First-principles data

Calculations on rhombohedral BiTa3K3CsO12 in R-3m, #166 with r2SCAN meta-GGA (remark: doubtful: the cell and its end members may not have kept one structure) yield an alloy formation enthalpy from the Im-3m parent compounds K4Ta3BiO12 and Cs4Ta3BiO12 of 6.093 meV atom⁻¹.

Calculations on orthorhombic BiTa3K2Cs2O12 in Fmmm, #69 with MACE-MPA-0 (machine-learned potential) (remark: doubtful: the cell and its end members may not have kept one structure) yield an alloy formation enthalpy from the Im-3m parent compounds K4Ta3BiO12 and Cs4Ta3BiO12 of 10.60 meV atom⁻¹.